First-principles data

Nb3Ta2BaRbO9 in P4mm, no. 99 by r2SCAN → mass per unit volume 7.89 g/cm³, formation energy with respect to competing phases 2 meV per atom, atomisation energy per atom 6.70 eV atom⁻¹, N(E_F) 0.18 per eV per atom
LaSiC6 in P2/m, no. 10 by r2SCAN+D4 → heat of formation -0.21 eV atom⁻¹
Re3WZr2 (10-10) in R-3, no. 148 by r2SCAN → surface energy per unit area 2.98 J/m²
BiSbO3 in P21, no. 4 by r2SCAN → heat of formation -1.35 eV atom⁻¹
YScB2O6 in R-3, no. 148 by r2SCAN → heat of formation -3.31 eV atom⁻¹
GaFe4B4 in Immm, no. 71 by r2SCAN → mass per unit volume 7.14 g/cm³, formation energy with respect to competing phases 47 meV per atom, atomisation energy per atom 5.32 eV atom⁻¹, N(E_F) 0.40 per eV per atom
Ti2HfO6 (1 1 0) in C2/m, no. 12 by HSE06, as a correction to r2SCAN+rVV10 → HSE06-calculated ionization energy (IE) 8.16 eV, E_vac − E_CBM (HSE06, most stable face) 3.50 eV
AlBeHgCuTe4 in I-4, no. 82 by r2SCAN → shear modulus G 25 GPa, E 64 GPa